- bare Al(111), ordered monolayer of the phosphonic acid C8H19O3P (R-PO(OH)2 → RPO3* + H2, R = octyl), 3.63 molecules per nm², 1 per cell: optB88-vdW on rev-vdW-DF2 geometries (remark: this kind of calculation missed its lab check; such changes were mostly too negative; noisy by about 0.05 eV; a thicker slab binds a little more weakly) coating-induced work function change -1.11 eV
- bare RuO<sub>2</sub>(110) surface, ordered monolayer of the thiol C18H38S (R-SH → RS* + H*, R = octadecyl, H* on a surface anion), 3.4 molecules/nm², 2 per cell: r2SCAN+rVV10 on rev-vdW-DF2 geometries (remark: this kind of calculation missed its lab check; r2SCAN+rVV10's magnetism here may be an artefact; such changes were mostly too negative; without spin, though the layer may be magnetic) coating-induced work function change -0.87 eV
- bare tetragonal SrTiO3(001), TiO2-ended, ordered monolayer of the phosphonic acid C18H39O3P (R-PO(OH)2 → RPO3H* + H*, R = octadecyl, H* on a surface anion), 3.3 molecules/nm², 1 per cell: rev-vdW-DF2 (remark: this kind of calculation missed its lab check; such changes were mostly too negative) work function shift ΔΦ on coating (vacuum-level step, excluding band bending) -0.89 eV
- Si(110) with a full monolayer of atomic H in atop positions, ordered monolayer of the alkyne C12H5F17 (Si-H* + R-C≡CH → Si-CH=CHR*, R = 1H,1H,2H,2H-perfluorodecyl), 2.39 molecules/nm², 1 per cell: optB88-vdW on rev-vdW-DF2 geometries (remark: this kind of calculation missed its lab check; such changes were mostly too negative) work function shift ΔΦ on coating (vacuum-level step, excluding band bending) 0.55 eV
- bare α-Al2O3(1-102), ordered monolayer of the thiol C18H38S (R-SH → RS* + H*, R = octadecyl, H* on a surface anion), 2.74 molecules per nm², 2 per cell: optB88-vdW on rev-vdW-DF2 geometries (remark: this kind of calculation missed its lab check; such changes were mostly too negative) work function shift ΔΦ on coating (vacuum-level step, excluding band bending) 0.14 eV
- pristine (100) facet of Cu, ordered monolayer of the alcohol C18H38O (R-OH → RO* + ½ H2, R = octadecyl), 3.94 molecules/nm², 1 per cell: r2SCAN+rVV10 on rev-vdW-DF2 geometries (remark: this kind of calculation missed its lab check; such changes were mostly too negative) coating-induced work function change -0.68 eV
- bare Ag(111), ordered monolayer of the sulfonic acid C8H18O3S (R-SO3H → RSO3* + ½ H2, R = octyl), 3.97 molecules per nm², 2 per cell: BEEF-vdW on rev-vdW-DF2 geometries (remark: this kind of calculation missed its lab check; such changes were mostly too negative) coating-induced work function change -0.81 eV
- bare TiN(100), ordered monolayer of the carboxylic acid C7HF5O2 (R-COOH → RCOO* + ½ H2, R = pentafluorophenyl), 2.8 molecules per nm², 1 per cell: r2SCAN+rVV10 on rev-vdW-DF2 geometries (remark: this kind of calculation missed its lab check; such changes were mostly too negative) coating-induced work function change 1.23 eV
- adsorbate-free monoclinic ZrO<sub>2</sub>(001) surface, ordered monolayer of the thiol C18H38S (R-SH → RS* + H*, R = octadecyl, H* on a surface anion), 3.73 molecules/nm², 1 per cell: BEEF-vdW on rev-vdW-DF2 geometries (remark: this kind of calculation missed its lab check; such changes were mostly too negative; the surface may rebuild to a lower form) work function shift ΔΦ on coating (vacuum-level step, excluding band bending) -1.00 eV
- clean rutile TiO<sub>2</sub>(110), ordered monolayer of the carboxylic acid C7HF5O2 (R-COOH → RCOO* + H*, R = pentafluorophenyl, H* on a surface anion), 3.49 molecules/nm², 2 per cell: optB88-vdW on rev-vdW-DF2 geometries (remark: this kind of calculation missed its lab check; sensitive to the slab's thickness; such changes were mostly too negative) work function shift ΔΦ on coating (vacuum-level step, excluding band bending) 0.09 eV
- pristine (0001) facet of Ru, ordered monolayer of the phosphonic acid C6H2F5O3P (R-PO(OH)2 → RPO3H* + ½ H2, R = pentafluorophenyl), 2.65 molecules/nm², 1 per cell: optB88-vdW on rev-vdW-DF2 geometries (remark: this kind of calculation missed its lab check; such changes were mostly too negative; noisy by about 0.05 eV) coating-induced work function change -0.71 eV
- bare RuAl(110) surface, ordered monolayer of the phosphonic acid C11H23O3P (R-PO(OH)2 → RPO3H* + ½ H2, R = undec-10-enyl), 3.99 molecules/nm², 1 per cell: r2SCAN+rVV10 on rev-vdW-DF2 geometries (remark: this kind of calculation missed its lab check; r2SCAN+rVV10's magnetism here may be an artefact; such changes were mostly too negative) coating-induced work function change -0.82 eV